Q: What does ωB97M-V//ωB97X-D3(BJ) give for gaseous W(NtBu)(NMe2) (name: (tert-butylimido)(dimethylamido)tungsten) (remark: a ground state's spin is unsure)?
A: The W 6s contribution to the orbital occupied by the extra electron at the optimized anion geometry is 59 %, the W 5d contribution to the orbital occupied by the extra electron at the optimized anion geometry is 32 %, the portion of the geometry-optimised anion's extra-electron orbital falling outside the shells occupied in the free atoms is 5 % and the RMS radius of the excess-electron orbital in the relaxed anion is 2.1 Å.

Q: What does ωB97M-V//ωB97X-D3(BJ) give for gaseous W(OH)2 (name: dihydroxotungsten)?
A: The W 6s contribution to the orbital occupied by the extra electron at the optimized anion geometry is 67 %, the W 5d contribution to the orbital occupied by the extra electron at the optimized anion geometry is 24 %, the portion of the geometry-optimised anion's extra-electron orbital falling outside the shells occupied in the free atoms is 6 % and the RMS radius of the excess-electron orbital in the relaxed anion is 2.2 Å.

Task: estimate the ωB97M-V//ωB97X-D3(BJ) result for gaseous WOI (name: iodooxotungsten) (remark: a ground state's spin is unsure).
Answer: W 6s contribution to the orbital occupied by the extra electron at the optimized anion geometry 61 %, W 5d contribution to the orbital occupied by the extra electron at the optimized anion geometry 28 %, O 2p contribution to the orbital occupied by the extra electron at the optimized anion geometry 4 %, portion of the geometry-optimised anion's extra-electron orbital falling outside the shells occupied in the free atoms 4 % and RMS radius of the excess-electron orbital in the relaxed anion 2.0 Å

Q: What does ωB97M-V//ωB97X-D3(BJ) give for gaseous WCl(NH2) (name: amidochlorotungsten)?
A: The W 6s contribution to the orbital occupied by the extra electron at the optimized anion geometry is 62 %, the W 5d contribution to the orbital occupied by the extra electron at the optimized anion geometry is 32 %, the portion of the geometry-optimised anion's extra-electron orbital falling outside the shells occupied in the free atoms is 6 % and the RMS radius of the excess-electron orbital in the relaxed anion is 2.1 Å.

Q: What does ωB97M-V//ωB97X-D3(BJ) give for gaseous WO(NH2) (name: amidooxotungsten) (remark: a ground state's spin is unsure)?
A: The W 6s contribution to the orbital occupied by the extra electron at the optimized anion geometry is 64 %, the W 5d contribution to the orbital occupied by the extra electron at the optimized anion geometry is 23 %, the portion of the geometry-optimised anion's extra-electron orbital falling outside the shells occupied in the free atoms is 7 % and the RMS radius of the excess-electron orbital in the relaxed anion is 2.1 Å.